Calculated properties

According to MVS, the (010) surface of Mg2LaPd (Cmcm) (10.4 Å film) has a D(E) averaged from about 0.2 eV below to about 0.2 eV above EF of 0.750 states/eV per atom. At the DFT (r2SCAN) level, Nb₃Mo₃PbGe (#146) shows a lattice parameter a of 7.268 angstrom, a unit-cell parameter c of 8.922 angstrom, a theoretical density of 10.33 g/cm^3, an average nearest-neighbor distance of 2.590 angstrom and a mean bond length at the Ge site for 12-fold coordination of 2.859 angstrom. According to vdW-DF-cx, SiSe₂ (#14) (remark: doubtful: it includes the strain energy of another functional's geometry) has an E_form of -0.39 eV/atom. Experiment gives SiSe2 (phase not stated) a formation enthalpy of -177.6 kJ/mol (single crystal, 298.15 K, fluorine combustion calorimetry). At the DFT (r2SCAN) level, high-pressure hexagonal Li₂CO₃ shows a lattice parameter a of 4.587 angstrom and a unit-cell parameter c of 5.295 angstrom. At the DFT (r2SCAN) level, a neutral Al monovacancy in AlGa (#166) (biaxially strained by -1.5% in the (0001) plane ({111} in cubic notation), cell of 32 atoms, aluminum-rich conditions) shows a formation energy E_f of -0.30 eV. At the hybrid DFT (HSE06) level, a Hf atom occupying a Ti lattice site in TiBi₄ (#15) (substitution level 1/6) shows a substitution energy of 0.22 eV. At the hybrid DFT (HSE06) level, the (11-20) surface of BaLaAl2Ge2 (P-3m1) (6.4 Å film) shows a computed bandgap of 0.00 eV. At the DFT (r2SCAN) level, MnFe₃Co₁₀ (#6) shows a magnetic moment per atom of 2.15 μ_B/atom. According to DFT (PBEsol), a Zn atom occupying an Al lattice site in LiHfPtAl (#216) (substitution level 1/8) (remark: doubtful) has a total spin moment ms of the cell of 0.443 μB and a highest spin moment of any atom of 0.030 μB. At the HSEsol level, TeSeO4 (C2221) shows a computed bandgap of 3.95 eV. According to r2SCAN+D3(BJ), Ti₃Nb₃GeSi₂ (#189) has a D(E) averaged from about 0.2 eV below to about 0.2 eV above EF of 0.745 states/eV per atom. At the DFT (r2SCAN) level, Ta₅Mo(100) (#12) (14.7 Å thick layer) shows a D(E) averaged from about 0.2 eV below to about 0.2 eV above EF of 0.821 states/eV per atom. According to r2SCAN+D3(BJ)-ATM, CuBO₂ (#122) has a computed bandgap of 1.16 eV. According to DFT (PBEsol), Sr₄Ca₃Zn₂(010) (#12) (4.2 Å thick layer) has an E_vac − EF of 2.60 eV. According to HSE12, C14 Laves phase ScTc₂ has a D(E) averaged from about 0.4 eV below to about 0.4 eV above EF of 0.610 states/eV per atom. At the DFT (PBEsol) level, CdHgS₂(112̄0) (#156) (8.3 Å thick layer) shows an average nearest-neighbor distance of 2.465 angstrom, a slab thickness between the outermost nuclei of 6.620 angstrom and a shortest interatomic distance of 2.402 angstrom. According to DFT (r2SCAN), a Sb atom occupying a Si lattice site in BaIr₄Si₄ (#87) (substitution level 1/12) has a substitution energy of 2.19 eV. According to DFT (LDA), a neutral Zr monovacancy (site 1 of 4) in Zr₂B (#160) (24-atom cell, Zr-rich growth conditions) (remark: doubtful: it includes the strain energy of another functional's geometry) has a formation energy E_f of 4.36 eV. At the r2SCAN+D3(BJ) level, an isolated sheet of HfSSe (#12) (layer number N = 1) shows a directionally averaged hole effective mass (harmonic mean) of 0.208 m₀. According to DFT (r2SCAN), Y₅ScSiSe₃S₂ (#8) has a computed bandgap of 0.00 eV. According to hybrid DFT (HSE06), In₅AlAs₄Sb₂ (#1) has a computed max. energy gap near EF of 0.382 eV and a computed E_gap (HOMO-LUMO) of 0.382 eV. At the DFT (LDA) level, a Sn atom occupying an As lattice site in Sc₁₀Sb₃As₃ (#189) (substitution level 1/6) (remark: doubtful: it includes the strain energy of another functional's geometry) shows a substitution energy of 1.17 eV. According to SG4, Sn₃Ge₃Si₂ (#6) has a D(E) averaged from about 0.4 eV below to about 0.4 eV above EF of 0.083 states/eV per atom. At the r2SCAN+D3(BJ) level, a neutral Sb-on-S antisite (6-fold site) in Bi2Sb4S2Te7 (P3m1) (45-atom cell) shows an average outward relaxation of the first-neighbor shell around the defect of 0.072 angstrom and a largest atomic shift in the host crystal of 0.150 angstrom.